Computed values

Within optB88-vdW, Sn<sub>3</sub>AuSr (I4mm) is found to have a calculated band gap of 0.0 eV.

Mo<sub>3</sub>V<sub>3</sub>Sb<sub>2</sub> (R32) was studied in SevenNet-l3i5 (machine-learned potential), where its volume equals 16 Å³ per atom.

MoTi<sub>2</sub>N<sub>3</sub> (Immm) (under an applied pressure of 3 GPa) was studied in PET-OMat-S (machine-learned potential), where its volume equals 10 Å³ per atom.

HfTe<sub>2</sub> (P6<sub>3</sub>/mmc) was studied in r²SCAN+D3(BJ), where its volume equals 31 Å³ per atom.

Within r2SCAN meta-GGA, Co3Pd2 (P4/mmm) is found to have an elastic constant C13 of 151.1 GPa, an elastic constant C33 of 271.0 GPa, an elastic constant C44 of 113.1 GPa, a largest spin moment on one atom of 2.139 μB, a Poisson's ratio (Hill average) of 0.371 and a longitudinal speed of sound in a polycrystal of 5.135 km/s.

Within r2SCAN meta-GGA, Zn<sub>4</sub>Sc<sub>3</sub>Si<sub>2</sub> (P-62m) is found to have a bulk modulus of 102 GPa.

Within MACE-MPA-0 (machine-learned potential), Pb<sub>3</sub>CGe<sub>2</sub> (P-4m2) is found to have an energy of formation of 0.7 eV per atom.

Within HSE06 hybrid DFT, InHg<sub>2</sub>Y<sub>2</sub> (P4/mbm) (biaxially strained by -4.5% in the (100) plane) is found to have a calculated band gap of 0.0 eV.